La₂LuScO₆ [No. 187] by HSE -> theoretical density 5.111 g cm⁻³, mean nearest-neighbour (NN) spacing 2.252 Å, a-axis lattice constant 6.034 Å, c-axis lattice parameter 6.118 Å, average nearest-neighbor distance at the 6-coordinate Lu site 2.248 Å
Mn₈Sn [No. 139] by r²SCAN -> average DOS within approximately ±0.2 eV of the Fermi level 1.004 states/eV per atom, Hill-averaged shear modulus GH 113.9 GPa, VRH Young's modulus 296.2 GPa, elastic stiffness c11 397.4 GPa, elastic stiffness c12 143.5 GPa, elastic stiffness c13 199.2 GPa